At the r²SCAN+rVV10 level, Y5Bi2 (C2/c) shows a Fermi-level density of states g(EF) in the presence of SOC of 0.52 per eV per atom.

According to r2SCAN, WMoBe4 (P-3m1) has a mean imaginary part of the interband dielectric function from 800 to 2500 nm of 37.

According to r2SCAN, rhombohedral LaTiP2 (#166) has a centroid of the occupied P 3p PDOS (EF = 0) of -3.07 eV.

At the r2SCAN level, monoclinic NaGd3Ti2Sb2O14 (#12) shows a NV (300 K) of 6.9e+19 cm^-3, a ΔE to next VB (same spin) of 0.04 eV and a ΔE to VB top of opposite spin of 0.20 eV.

According to r²SCAN+rVV10, KGaAl2Br8 (R-3) has an effective mass of holes in the a–b plane of 2.4 m_e and a mh* (∥ c) of 8.0 m_e.

At the r2SCAN level, orthorhombic CoNb2S4 (#58) shows a density of states at the Fermi energy of 0.19 per eV per atom.

According to r2SCAN, tetragonal PdAg2Zn (#123) has a main component Vzz of the EFG tensor at Zn of 2.36 ×10²¹ V/m², a ηQ(Zn) of 0.00, a size of the Zn NMR quadrupolar coupling CQ of 6.96 MHz and a highest-frequency Zn NQR line of 2.09 MHz.

At the r2SCAN level, Sr2PtCuIn4 (Amm2) shows a strontium 4d density of states at the Fermi energy per eV per strontium atom of 0.36, a platinum 5d density of states at the Fermi energy per eV per platinum atom of 0.19, a copper 3d density of states at the Fermi energy per eV per copper atom of 0.077, an indium 5s density of states at the Fermi energy per eV per indium atom of 0.067 and an indium 5p density of states at the Fermi energy per eV per indium atom of 0.41.